{"compound": "Mo1 Ti1", "space_group": "P4/nmm", "method": "TM", "density of states within about 0.2 eV of the Fermi level [states/eV per atom]": 1.399, "mean Fermi velocity [10⁵ m/s]": 3.129}
{"compound": "Li2GaMnSe4", "space_group": "P2/m", "system": "spins alternating (010) planes", "method": "r²SCAN", "net magnetic moment [μB per atom]": 0.0}
{"compound": "Mg2AlNbO6", "space_group": "Fm-3m", "method": "r²SCAN", "mean electron effective mass [electron masses]": 0.35}
{"compound": "K1 O1 Tl1", "space_group": "C2/m", "system": "uniaxially strained by -0.8% along [100]", "method": "HSE12s", "calculated smallest direct gap [eV]": 2.589}
{"compound": "Cr5 Rh1", "space_group": "P4/mmm", "method": "MS2", "remark": "doubtful: it includes the strain energy of another functional's geometry", "formation energy [eV per atom]": 0.3}
{"compound": "Ba1 H1 Mg1 P1", "space_group": "P4/nmm", "method": "SevenNet-0 (machine-learned potential)", "formation energy [eV per atom]": -0.8}
{"compound": "O6 Sc1 Y3", "space_group": "R-3", "system": "P = 4 GPa", "method": "r²SCAN", "volume [Å³ per atom]": 14}
{"compound": "Mg1 N1 O1 Sc1", "space_group": "Pbcm", "system": "P = 6 GPa", "method": "HSE06", "calculated band gap [eV]": 2.7}
{"compound": "CdSnSeTe", "space_group": "I-4m2", "method": "MACE-MPA-0 (machine-learned potential)", "volume [Å³ per atom]": 28}
{"compound": "Be2 S1 Te1", "space_group": "Pmc21", "method": "PBEsol", "formation energy [eV per atom]": -0.7}
{"compound": "Ge1 Ti1 V1", "space_group": "I4/mmm", "method": "PBEsol", "volume [Å³ per atom]": 15}
{"compound": "As4 Be1 Si2 Zn1", "space_group": "I-4", "method": "HSE06", "lattice constant a [Å]": 7.727, "lattice constant b [Å]": 10.81, "lattice constant c [Å]": 5.463, "density [g/cm³]": 4.429, "mean distance to the nearest neighbour [Å]": 2.317}
{"compound": "Mn3 Sn1", "space_group": "P63/mmc", "method": "SCAN+rVV10", "remark": "doubtful: it includes the strain energy of another functional's geometry", "formation energy [eV per atom]": 0.2}
{"compound": "Pt1 S6 V2", "space_group": "C2/m", "method": "TASK", "density of states within about 0.2 eV of the Fermi level [states/eV per atom]": 0.159}
{"compound": "Ca4ZnCu5In2", "space_group": "Amm2", "method": "PET-OMAD-S (machine-learned potential)", "bulk modulus [GPa]": 61}
{"compound": "Fe2 Pd5", "space_group": "Immm", "method": "MACE-MPA-0 (machine-learned potential)", "lowest optical phonon at the zone centre (negative if imaginary) [cm⁻¹]": 52.39}